Calculated properties

Compound & Case & Functional & Remark & ΔG_TS6 relative to the separated reactants, H-transfer step, 25 °C [kJ mol⁻¹] \\
\hline
Si–N bond-breaking reaction between HF and Si(NH₂)₂(OH)-NHSiH₃ (silicon nitride in the cluster approximation) under aqueous conditions & 6 further explicit waters, etchant at 1 mol/L, associative path & PBE0-D3(BJ)/SMD//B3LYP-D4 & this method missed its lab check; in ωB97M-V/SMD it lies below a neighboring minimum, so is no barrier from that side & -30.6 \\